Computed values

dissociative ionization of gaseous CoHF into CoF + H⁺ + 2 e⁻ by electron impact by B2GP-PLYP-D3(BJ)//ωB97X-D3(BJ) (remark: not checked against measurements; a ground state's spin is unsure) -> thermochemical reaction threshold ΔE(0 K) 16.65 eV
CoSi (P213), Zn-for-Co substitution by RPBE + defect scattering theory (remark: not checked against measurements; only the initial slope, as a whole at.% may add far less; may not be converged with the cell's size) -> dρ_0/dc (c → 0) 602 μΩ cm per at.%
SrTiO3 (perovskite, 4 f.u. cell, 1 Na in place of Sr, 1 F in place of O), lowest arrangement found, stress-free, space group Cm, pseudocubic axes a ≤ b ≤ c, single domain at 0 K and fixed strain by DFT (LDA) (remark: the same calculation in r2SCAN+rVV10 missed its lab check; the cell is polar, so this may be a frozen ferroelectric's response; omits the quantum motion that keeps real SrTiO3 non-polar) -> b-axis large-signal dielectric constant κ for a ±1 MV/cm field swing 103, induced dielectric polarization P_ind (E ∥ b, 1 MV/cm) 9.00 μC cm⁻², stored energy density at 1 MV/cm along the b axis 3.76 J/cm³
the aqueous cleavage of the Si-O bond of SiF3-OSi(OH)3 (a cluster model of SiO2) by H2F3⁻, 3 further explicit waters, etchant at 1 mol/L, associative path by ωB97M-V/C-PCM//B3LYP-D4 (remark: this method missed its lab check) -> ΔG‡ at 25 °C (maximum rise in G from the reactants or any prior minimum) 23.4 kJ mol⁻¹, log10 of the per-bond transition state theory rate in s⁻¹ at 25 °C in 1 M etchant 8.7
w-Al0.67Sc0.33N(0001) capacitor (Al(111) electrodes, shorted, V = 0), 8 cation planes thick, ordered alloy with zigzag chains of the rarer cation, fcc Al strained to fit the film, abrupt single-domain model, with 1/3 N added for each outermost cation at its top interface, polarized away from the top interface by HSE06 band edges on the r2SCAN+rVV10 line-up (remark: this method missed its lab check; an electrode reconstructed) -> conduction-band offset from the electrode Fermi level (P away from the interface) 1.18 eV, E_C − E_F at the interface that the polarisation points towards 1.48 eV, depth of the valence-band maximum below the electrode Fermi level (P away from the interface) 3.09 eV, Schottky barrier for holes Φ_Bp (P toward the contact) 2.79 eV
N dangling bond (backed by three Al) with added H near the interface of Al2O3 on Al0.25Ga0.75N(0001), 1.3 Å into the Al0.25Ga0.75N from interface 2, the N face, (000-1), of Al0.25Ga0.75N against Al2O3 by HISS (remark: one site in one model; a lower structure may be missing; not checked against measurements) -> energy of reaction for passivation, with the atomic chemical potential fixed by H2 molecules and E_F at the centre of the Al0.25Ga0.75N band gap (negative if energy is released) -2.25 eV
gas-phase reaction In(tBu)3 → In(tBu)2 + tBu by CCSD(T)//PBE0-D3(BJ) (remark: not checked against measurements) -> BDE_298 211.3 kJ mol⁻¹
slab model of the tetragonal ZrO2 (001) surface (P42/nmc, free-standing, 6 cation layers), indexed on a 3.6 × 3.6 × 5.2 Å cell, with 2 HCl taken up on each face per 26 Å² cell by r2SCAN+rVV10 (remark: not checked against measurements) -> ECoN in cation layer 1 from the surface (mean of both sides) 6.2, ECoN in cation layer 2 from the surface (mean of both sides) 6.7, ECoN in cation layer 3 from the surface (mean of both sides) 6.7
C_S substitution with a neighbouring V_S on the far side of free-standing 1L 2H-WS2 by r2SCAN+rVV10 -> favored charge state with the Fermi energy at the gap centre 0.00 e
Ta2N (P-31m), O_i diffusion, in the fastest direction, within the (001) plane, under 1 bar each of H2O and H2, as if the solution stayed dilute and no compound formed by r2SCAN+rVV10 + harmonic transition-state theory on rescaled r2SCAN geometries and vibrations (remark: not checked against measurements) -> common logarithm of the permeability coefficient in atoms per metre per second at 100 °C -2.8, common logarithm of the permeability coefficient in atoms per metre per second at 400 °C 7.3, common logarithm of the permeability coefficient in atoms per metre per second at 800 °C 12.1
reaction Rh(acac)(cod)* → Rh(cyclo[CH2CH2CHCHCH2CHCHCH])(acac)* + H* on Rh(211), acac: acetylacetonate, cod: 1,5-cyclooctadiene by harmonic transition-state theory on r2SCAN+rVV10//rev-vdW-DF2 (remark: the same calculation in rev-vdW-DF2 missed its lab check on barriers; the slab's lower magnetic state isn't used) -> log10 of the rate constant of the forward reaction in s⁻¹ at 200 °C 9.0, log10 of the rate constant of the forward reaction in s⁻¹ at 300 °C 9.7, log10 of the rate constant of the forward reaction in s⁻¹ at 400 °C 10.3, log10 of the site-normalized backward rate constant in s⁻¹ at unit coverages, 300 °C -5.6, log10 of the probability of reaction per surface impingement from the gas at 300 °C 0.0
amorphous SiO2 with 4.1 OH per nm², reaction O-[C4H12NSi]* + Ru(EtCp)2 → O-Ru(EtCp)* + [C4H12NSi]EtCp (Ru(EtCp)2 = bis(ethylcyclopentadienyl)ruthenium) at a full inhibitor layer of bis(dimethylamino)dimethylsilane (bound by SiMe2(NMe2)2 + H* → SiC4H12N* + C2H7N; 2.1 per nm²), 1.45 nm² cell by ωB97M-V//r2SCAN+rVV10 (remark: not checked against measurements; from a constrained structure, not a true saddle; one patch of a glass that a learned potential made; the slab has a lower form) -> TS energy relative to separated reactants 3.39 eV, activation barrier from the adsorbed state 4.31 eV
gaseous Si2Me6, name: hexamethyldisilane by ωB97M-V//ωB97X-D3(BJ) -> proportion of Si 3p character in the vertically ionised molecular orbital 56 %, proportion of C 2p character in the vertically ionised molecular orbital 24 %, proportion of H 1s character in the vertically ionised molecular orbital 12 %, r_rms of the orbital vacated on vertical ionisation 2.1 angstrom
clean (0001) surface of ruthenium, C atom (in C12H10Mo; bonded to H, 2 C and Mo, and to Ru of the surface) of reacted Mo(C6H6)2 (split into C12H10Mo (on Ru) and 2 × H (on Ru)), coverage 0.99 per nm² by PBEsol ΔSCF on r2SCAN+rVV10 geometries (remark: not checked against measurements; other products may be lower) -> core-level C 1s binding-energy shift (relative to C bonded to H, 2 C and Mo in gaseous Mo(C6H6)2, after adding the adsorbate-free surface's work function) -0.63 eV
Si, Sn–S defect pair (Sn_Si–S_Si), net spin 0 μB at charge +2 and 1 μB at charge +1 by HISS (remark: this method missed its lab check) -> (2+/+) charge transition level above the VBM 0.87 eV, (2+/+) charge transition level below the CBM 0.54 eV
reaction [InF2(H2O)4]⁺(aq) ⇌ [InF2(OH)(H2O)3](aq) + H⁺(aq) by PBE0-D3(BJ)/SMD//B3LYP-D4 with no outer waters and a literature proton hydration energy (remark: the same calculation in ωB97M-V/SMD missed its lab check; the method's mean absolute error on like measurements is 4.1 log units; a structure keeps a stray imaginary mode) -> acidity constant pK_a at 25 °C 5.2
H-transfer step from adsorbed CH3NHCH2 to the Ni(111) surface, CH3NHCH2* → CH3NHCH* + H* by harmonic transition-state theory on optB88-vdW//rev-vdW-DF2 (remark: the same calculation in rev-vdW-DF2 missed its lab check on barriers) -> log10 of the rate constant of the forward reaction in s⁻¹ at 200 °C 7.6, log10 of the rate constant of the forward reaction in s⁻¹ at 300 °C 8.5, log10 of the rate constant of the forward reaction in s⁻¹ at 400 °C 9.2, log10 of the site-normalized backward rate constant in s⁻¹ at unit coverages, 300 °C 7.8
Si2N2O (Cmc21), vacancy–F defect pair (V_Si–F_O), charge -1, spin 1, about C1 symmetry, nucleus: Si with 1 O at 1.63 Å and 3 N at 1.69 to 1.74 Å, 1.69 Å from the atom with the most spin by DFT-HSE06 (remark: the isotropic part lacks core polarization) -> ²⁹Si HFC A_xx (principal value of smallest magnitude) 12.6 MHz, ²⁹Si A-tensor principal component of second-largest magnitude 16.0 MHz, largest-magnitude principal value of the ²⁹Si hyperfine tensor 16.3 MHz
β-Si3N4, Ti-for-Si substitution, charge -1, spin 1/2, about Cs symmetry, nucleus: Si with 4 N at 1.73 to 1.74 Å, 4.58 Å from the atom with the most spin by DFT-HSE06 -> spin density integrated over the atom's Voronoi cell 0.002 electrons, l = 0 projected spin population in the atom's PAW sphere 0.001 electrons, p contribution to the site's PAW-sphere spin magnetisation 0.001 electrons
one Ir atom on free-standing monolayer 1H-WS2 with two S vacancies, one in each face and as close as they can be by r2SCAN+rVV10 (remark: this method missed its lab check) -> E_sheet + E_free atom − E_sheet+atom at the most stable site 5.29 eV, energy at the top of the pass-through barrier, relative to the atom far from the sheet -3.05 eV, energy change on moving one Ir atom from the bulk to its most stable site 2.29 eV, energy change on moving one Ir atom from the bulk to the transition state for crossing the sheet 4.53 eV, energy relative to an adatom on the pristine sheet at its deepest site -2.49 eV, transition-state energy for passing through the sheet, relative to an adatom on the pristine sheet -0.25 eV
hydroxylated monoclinic HfO2(-111), with 2.3 terminal OH and 2.3 bridging OH per nm², band of the O-H stretch of OH bonded to Hf (one mode per cell) at the reacting site after the step Mo(CO)6 → Mo(CO)5* + CO, 1.3 nm² cell by DFT-PBEsol (remark: the product may have lower forms) -> average interatomic distance in the bonds that stretch 0.973 angstrom
CuAu-I GaAlAs2, Ir-for-Al substitution, an ordered alloy by DD-RSH-CAM (remark: a charge may not be stable) -> lowest stable net charge -2 e
dissociation of adsorbed SiFI into adsorbed SiI and F on the Ni/Si-terminated NiSi(111) surface by harmonic transition-state theory on rev-vdW-DF2 (remark: this method missed its lab check on barriers) -> log10 of the site-normalized backward rate constant in s⁻¹ at unit coverages, 300 °C -1.6
additional lithium atom in an a-C:H matrix with 36 atomic percent hydrogen, charge +1, mean over cells' lowest sites by DFT-r2SCAN (remark: this method missed its lab check; the glass is a bond-switching model) -> distance from Li to its nearest neighbor 2.12 angstrom